DFT results

According to DFT (PBEsol), palmierite-type Nb2Ba3O8 (-1% biaxial strain in the (10-10) plane) has a strain energy of 1.556 meV per atom and an average in-plane normal stress (+ tensile, − compressive) of -1.482 GPa. At the DFT (PBEsol) level, platinum bismuth telluride (PtBiTe) (Pmn2_1) (+0.8% uniaxial strain along [001]) (remark: without LO-TO splitting) shows a highest-frequency Γ mode without LO–TO splitting of 163 cm^-1. At the DFT (PBEsol) level, MgGeN2 (magnesium germanium nitride) (R-3m) shows an elastic stiffness coefficient c44 of 130.7 GPa, a highest zone-center phonon frequency of the computed cell of 669.7 cm^-1, an isotropic Poisson ratio (VRH) of 0.193, an isotropic aggregate VP of 8.556 km/s, a shear sound speed (polycrystalline) of 5.275 km/s and a θD from the mean sound velocity of 818.9 K. According to r²SCAN+SOC, the La-Y-Sn compound La2YSn (P4/mmm) has a formation enthalpy of -0.5 eV atom⁻¹.